| Formula | Case | Functional | Remark | Energy of the final state relative to the neutral passivated site alone and H2O in the gas [eV] |
|---|---|---|---|---|
| SiO2 on Si0.75Ge0.25(110) strained to Si | Si dangling bond (backed by three Si, a centre of the Pb family) near the interface, 0.7 Å into the Si0.75Ge0.25 from interface 2, total charge 0, reaction: Si-H + H2O → Si-OH + H2 | HISS | one path at one site in one model; the bonds that change differ from those named; the products have a lower arrangement; not checked against measurements | 0.88 |
| a Si dangling bond (backed by two Si and one O) near the interface of HfO2 on Si(001) | 0.6 Å into the Si from interface 2, the lower (001) face of Si against HfO2, total charge 0, reaction: among the atoms of Si-F + H2O, a step that breaks Si-F, Hf-O, O-Hf, Hf-O and O-H and forms Si-O, O-Hf, O-H, Hf-F and Hf-O | HISS | one path at one site in one model; an end point may not be fully relaxed; the path dips below its end; the products have a lower arrangement; not checked against measurements | 0.43 |